Computed values

We ran scalar-relativistic r2SCAN on an isolated pair of neutral Na and Mg atoms (lowest electronic state found) and found that its energy of the highest occupied orbital at an internuclear distance of 0.8 Å is -3.15 eV, its energy of the highest occupied orbital at an internuclear distance of 0.9 Å is -3.02 eV, its energy of the highest occupied orbital at an internuclear distance of 1 Å is -2.97 eV, its energy of the highest occupied orbital at an internuclear distance of 1.1 Å is -2.94 eV, its energy of the highest occupied orbital at an internuclear distance of 1.2 Å is -2.92 eV and its energy of the highest occupied orbital at an internuclear distance of 1.3 Å is -2.89 eV.

When an isolated pair of neutral H and As atoms (lowest electronic state found) is calculated with scalar-relativistic r2SCAN, the energy of the highest occupied orbital at an internuclear distance of 0.05 Å is -6.22 eV, the energy of the highest occupied orbital at an internuclear distance of 0.07 Å is -6.18 eV, the energy of the highest occupied orbital at an internuclear distance of 0.1 Å is -6.16 eV, the energy of the highest occupied orbital at an internuclear distance of 0.125 Å is -6.20 eV, the energy of the highest occupied orbital at an internuclear distance of 0.15 Å is -6.26 eV and the energy of the highest occupied orbital at an internuclear distance of 0.2 Å is -6.36 eV.

We ran scalar-relativistic r2SCAN on a neutral Co atom interacting with a neutral Pd atom in vacuum (putative electronic ground state) and found that its energy of the highest occupied orbital at an internuclear distance of 0.3 Å is -5.08 eV, its energy of the highest occupied orbital at an internuclear distance of 0.35 Å is -5.68 eV, its energy of the highest occupied orbital at an internuclear distance of 0.4 Å is -5.90 eV, its energy of the highest occupied orbital at an internuclear distance of 0.45 Å is -5.46 eV, its energy of the highest occupied orbital at an internuclear distance of 0.5 Å is -4.58 eV and its energy of the highest occupied orbital at an internuclear distance of 0.6 Å is -4.60 eV.

We ran scalar-relativistic r2SCAN on a neutral Cl atom interacting with a neutral V atom in vacuum (putative electronic ground state) and found that its energy of the highest occupied orbital at an internuclear distance of 1.8 Å is -3.88 eV and its energy of the highest occupied orbital at an internuclear distance of 2 Å is -4.22 eV.

When an isolated pair of neutral He and Co atoms (lowest electronic state found) is calculated with scalar-relativistic r2SCAN, the energy of the highest occupied orbital at an internuclear distance of 2 Å is -4.08 eV, the energy of the highest occupied orbital at an internuclear distance of 2.2 Å is -4.06 eV, the energy of the highest occupied orbital at an internuclear distance of 2.4 Å is -4.09 eV, the energy of the highest occupied orbital at an internuclear distance of 2.6 Å is -4.11 eV and the energy of the highest occupied orbital at an internuclear distance of 2.8 Å is -4.14 eV.

When a neutral Ba atom interacting with a neutral Hf atom in vacuum (putative electronic ground state) is calculated with scalar-relativistic r2SCAN, the energy of the highest occupied orbital at an internuclear distance of 0.9 Å is -3.95 eV, the energy of the highest occupied orbital at an internuclear distance of 1 Å is -3.82 eV, the energy of the highest occupied orbital at an internuclear distance of 1.1 Å is -3.76 eV, the energy of the highest occupied orbital at an internuclear distance of 1.2 Å is -3.84 eV, the energy of the highest occupied orbital at an internuclear distance of 1.3 Å is -3.73 eV and the energy of the highest occupied orbital at an internuclear distance of 1.4 Å is -3.70 eV.

When a neutral S atom interacting with a neutral Sb atom in vacuum (putative electronic ground state) is calculated with scalar-relativistic r2SCAN, the energy of the highest occupied orbital at an internuclear distance of 2 Å is -4.36 eV and the energy of the highest occupied orbital at an internuclear distance of 2.2 Å is -4.76 eV.

When a neutral Zr atom interacting with a neutral Sn atom in vacuum (putative electronic ground state) is calculated with scalar-relativistic r2SCAN, the energy of the highest occupied orbital at an internuclear distance of 1.3 Å is -3.97 eV, the energy of the highest occupied orbital at an internuclear distance of 1.4 Å is -3.46 eV, the energy of the highest occupied orbital at an internuclear distance of 1.5 Å is -4.07 eV, the energy of the highest occupied orbital at an internuclear distance of 1.6 Å is -4.04 eV, the energy of the highest occupied orbital at an internuclear distance of 1.8 Å is -3.88 eV and the energy of the highest occupied orbital at an internuclear distance of 2 Å is -4.10 eV.

We ran scalar-relativistic r2SCAN on a neutral Ar atom interacting with a neutral Ru atom in vacuum (putative electronic ground state) and found that its energy of the highest occupied orbital at an internuclear distance of 3.25 Å is -4.23 eV.

When an isolated pair of neutral Br and Tc atoms (lowest electronic state found) is calculated with scalar-relativistic r2SCAN, the energy of the highest occupied orbital at an internuclear distance of 0.3 Å is -4.50 eV, the energy of the highest occupied orbital at an internuclear distance of 0.35 Å is -4.75 eV, the energy of the highest occupied orbital at an internuclear distance of 0.4 Å is -5.25 eV, the energy of the highest occupied orbital at an internuclear distance of 0.45 Å is -5.72 eV, the energy of the highest occupied orbital at an internuclear distance of 0.5 Å is -4.43 eV and the energy of the highest occupied orbital at an internuclear distance of 0.6 Å is -4.71 eV.

We ran scalar-relativistic r2SCAN on a neutral He atom interacting with a neutral Os atom in vacuum (putative electronic ground state) and found that its energy of the highest occupied orbital at an internuclear distance of 2.4 Å is -4.78 eV, its energy of the highest occupied orbital at an internuclear distance of 2.6 Å is -4.85 eV, its energy of the highest occupied orbital at an internuclear distance of 2.8 Å is -4.90 eV and its energy of the highest occupied orbital at an internuclear distance of 3 Å is -4.94 eV.

We ran scalar-relativistic r2SCAN on a neutral Ne atom interacting with a neutral Pb atom in vacuum (putative electronic ground state) and found that its energy of the highest occupied orbital at an internuclear distance of 0.6 Å is -5.37 eV, its energy of the highest occupied orbital at an internuclear distance of 0.7 Å is -5.12 eV, its energy of the highest occupied orbital at an internuclear distance of 0.8 Å is -4.71 eV, its energy of the highest occupied orbital at an internuclear distance of 0.9 Å is -4.20 eV, its energy of the highest occupied orbital at an internuclear distance of 1 Å is -3.93 eV and its energy of the highest occupied orbital at an internuclear distance of 1.1 Å is -4.49 eV.

When an isolated pair of neutral Ta and Pt atoms (lowest electronic state found) is calculated with scalar-relativistic r2SCAN, the energy of the highest occupied orbital at an internuclear distance of 0.45 Å is -3.62 eV, the energy of the highest occupied orbital at an internuclear distance of 0.5 Å is -2.93 eV, the energy of the highest occupied orbital at an internuclear distance of 0.6 Å is -4.02 eV, the energy of the highest occupied orbital at an internuclear distance of 0.7 Å is -4.06 eV, the energy of the highest occupied orbital at an internuclear distance of 0.8 Å is -4.60 eV and the energy of the highest occupied orbital at an internuclear distance of 0.9 Å is -4.58 eV.

We ran scalar-relativistic r2SCAN on an isolated pair of neutral K and Sb atoms (lowest electronic state found) and found that its energy of the highest occupied orbital at an internuclear distance of 0.6 Å is -3.79 eV, its energy of the highest occupied orbital at an internuclear distance of 0.7 Å is -3.80 eV, its energy of the highest occupied orbital at an internuclear distance of 0.8 Å is -3.11 eV, its energy of the highest occupied orbital at an internuclear distance of 0.9 Å is -3.60 eV, its energy of the highest occupied orbital at an internuclear distance of 1 Å is -4.26 eV and its energy of the highest occupied orbital at an internuclear distance of 1.1 Å is -4.16 eV.

When a neutral Kr atom interacting with a neutral Mo atom in vacuum (putative electronic ground state) is calculated with scalar-relativistic r2SCAN, the energy of the highest occupied orbital at an internuclear distance of 0.7 Å is -4.68 eV, the energy of the highest occupied orbital at an internuclear distance of 0.8 Å is -4.40 eV, the energy of the highest occupied orbital at an internuclear distance of 0.9 Å is -4.38 eV, the energy of the highest occupied orbital at an internuclear distance of 1 Å is -4.58 eV, the energy of the highest occupied orbital at an internuclear distance of 1.1 Å is -4.08 eV and the energy of the highest occupied orbital at an internuclear distance of 1.2 Å is -4.46 eV.

When an isolated pair of neutral Cr and Pb atoms (lowest electronic state found) is calculated with scalar-relativistic r2SCAN, the energy of the highest occupied orbital at an internuclear distance of 1.3 Å is -4.29 eV, the energy of the highest occupied orbital at an internuclear distance of 1.4 Å is -3.83 eV, the energy of the highest occupied orbital at an internuclear distance of 1.5 Å is -4.14 eV, the energy of the highest occupied orbital at an internuclear distance of 1.6 Å is -4.39 eV, the energy of the highest occupied orbital at an internuclear distance of 1.8 Å is -4.57 eV and the energy of the highest occupied orbital at an internuclear distance of 2 Å is -4.32 eV.